CsCoFeO₄ [P6₃] was studied in r2SCAN, where its V/N equals 18.1 Å3/atom.
BaMnCoP₂ [P4/nmm] was studied in r2SCAN, where its V/N equals 19.5 Å3/atom.